Simulation summary

orthorhombic ZrEr₂S₅ (Pnma, no. 62) by r²SCAN -> mean net atomic charge of Er from Bader analysis 1.98 e, mean net atomic charge of Zr from Bader analysis 2.18 e, mean net atomic charge of S from Bader analysis -1.23 e
monoclinic RuAsP (P2/m, no. 10) by r²SCAN -> energy separation between the two highest valence bands 0.40 eV
tetragonal Cu₂SrF₈ (I422, no. 97) by r²SCAN -> volumetric mass density 3.80 g/cm^3
orthorhombic In₃Pd₂Sr (Cmcm, no. 63) by r²SCAN -> 4d-projected local density of states at the Fermi level per eV per strontium atom 0.43, 4d-projected local density of states at the Fermi level per eV per palladium atom 0.27, 5s-projected local density of states at the Fermi level per eV per indium atom 0.051, 5p-projected local density of states at the Fermi level per eV per indium atom 0.43
orthorhombic NpSc₂MnO₈ (Cmmm, no. 65) by r²SCAN -> total magnetic moment per atom 0.00 μ_B/atom
orthorhombic CuYCaSeS₂ (Cmcm, no. 63) by r²SCAN -> principal EFG component Vzz at the Ca site -1.60 ×10²¹ V/m², Ca quadrupolar asymmetry parameter ηQ 0.57, magnitude of the Ca quadrupole coupling constant 1.58 MHz, highest-frequency Ca NQR line 0.327 MHz, principal EFG component Vzz at the Y site 3.63 ×10²¹ V/m², Y quadrupolar asymmetry parameter ηQ 0.30
hexagonal Ir (P6₃/mmc, no. 194) by r²SCAN -> imaginary part of the interband dielectric function at 3 eV 18, imaginary part of the interband dielectric function at 5 eV 8.7
hexagonal NbYB₄ (P6/mmm, no. 191) by r²SCAN -> principal EFG component Vzz at the Y site -0.87 ×10²¹ V/m², Y quadrupolar asymmetry parameter ηQ 0.00, principal EFG component Vzz at the Nb site 1.91 ×10²¹ V/m², Nb quadrupolar asymmetry parameter ηQ 0.00, magnitude of the Nb quadrupole coupling constant 14.8 MHz, highest-frequency Nb NQR line 2.46 MHz
tetragonal Ga₂Pd₅Ca₃ (P4/mbm, no. 127) by r²SCAN -> perceptual lightness L* 85, CIE a* -5, CIE 1976 b* coordinate 15, CIE 1976 a,b chroma 15
trigonal TcCdCl₆ (P-31m, no. 162) by r2SCAN+rVV10 -> mean net atomic charge of Cd from Bader analysis 1.22 e, mean net atomic charge of Tc from Bader analysis 1.71 e, mean net atomic charge of Cl from Bader analysis -0.49 e
tetragonal CoCrTi₂ (P4/mmm, no. 123) by r²SCAN -> E_form -0.17 eV per atom
Na2SrHgF8 (P2/m) by HSE -> computed direct band gap 1.08 eV, computed electronic band gap Eg with SOC included 1.03 eV
tetragonal Bi₈Pd₃Ca₄ (P-4m2, no. 115) by r2SCAN+rVV10 -> D(EF) with spin-orbit interaction 0.50 per eV per atom
NiPtTe2 (R3m) by r2SCAN+rVV10 -> ωp 5.66 eV, r.m.s. Fermi speed 7.43 ×10⁵ m/s, product of electrical resistivity ρ and carrier mean free path λ 11.6 ×10⁻¹⁶ Ω m², minimum unscreened plasma frequency 4.47 eV, largest principal plasma frequency 6.17 eV, ρ × λ (best axis) 9.79 ×10⁻¹⁶ Ω m²
monoclinic Al₂BaGeO₆ (C2/c, no. 15) by r²SCAN -> pressure coefficient of the band gap dE_g/dP 61.3 meV/GPa, computed V(dE_g/dV) -1.61 eV, computed rate of change of the minimum vertical gap with the natural logarithm of volume -2.01 eV, incompressibility K 26.2 GPa
cubic AgCu₄Gd (F-43m, no. 216) by r²SCAN -> imaginary part of the interband dielectric function at 0.5 eV 141, imaginary part of the interband dielectric function at 0.75 eV 48, imaginary part of the interband dielectric function at 1 eV 21, imaginary part of the interband dielectric function at 1.25 eV 11, imaginary part of the interband dielectric function at 1.5 eV 10, imaginary part of the interband dielectric function at 2 eV 19
monoclinic Hg₂B₁₂H₁₂ (P2₁/c, no. 14) by r²SCAN -> mean net atomic charge of Hg from Bader analysis 0.54 e, mean net atomic charge of B from Bader analysis 0.51 e, mean net atomic charge of H from Bader analysis -0.60 e
Sr2Mg6IrPt (Fm-3m) by r²SCAN -> reflectivity for light of wavelength 450 nm 53 %, reflectivity for light of wavelength 550 nm 48 %, reflectivity for light of wavelength 633 nm 45 %, reflectivity for light of wavelength 650 nm 44 %
FeGaTeO6 (P-31c) by r2SCAN+U -> single-crystal elastic constant C11 353 GPa, single-crystal elastic constant C12 158 GPa, single-crystal elastic constant C13 116 GPa, single-crystal elastic constant C33 249 GPa, single-crystal elastic constant C44 102 GPa, single-crystal elastic constant C15 -3.2 GPa
C4H10Cl4S2Te (P21) by r2SCAN+rVV10 -> principal EFG component Vzz at the Te site -5.86 ×10²¹ V/m², Te quadrupolar asymmetry parameter ηQ 1
Sr2Sc2Sb2S (I4/mmm) by r2SCAN+rVV10 -> absorption cross section per unit volume of a small sphere in water from 400 to 700 nm 12 μm²/μm³, absorption cross section per unit volume of a small sphere in water from 700 to 1350 nm 8.3 μm²/μm³
orthorhombic CoFeP₂ (Pmc2₁, no. 26) by r²SCAN -> mean Bader atomic volume of iron 9.2 Å^3, mean Bader atomic volume of cobalt 9.4 Å^3, mean Bader atomic volume of phosphorus 13.1 Å^3
Mg4Ir2GeSi (P-6m2) by r²SCAN -> first-neighbor distance r(Ir–Ge) 2.44 angstrom, first-neighbor distance r(Ir–Si) 2.44 angstrom, first-neighbor distance r(Mg–Ir) 2.84 angstrom, Mg–Mg nearest-neighbor distance 2.84 angstrom
orthorhombic FeSmSb₃ (Pbcm, no. 57) by r²SCAN -> principal EFG component Vzz at the Fe site -3.75 ×10²¹ V/m², Fe quadrupolar asymmetry parameter ηQ 0.34